PbSi5N8 (R-3m) / PBE0@PBE / calculated band gap 2.8 eV
GaInO3 (R3c), +1.5% biaxial strain in the (0001) plane / r2SCAN / calculated band gap 1.8 eV; vs expt.: unstrained GaInO3 (β-Ga2O3 type, C2/m): band gap 3.3 eV (approximate)
CaPbSn2O6 (P4/mmm) / PBE / calculated band gap 1.4 eV
moganite (SiO2) (C2/c) / WC / calculated band gap 5.7 eV; vs expt.: SiO2 (quartz, P3121): band gap 9.0 eV (approximate)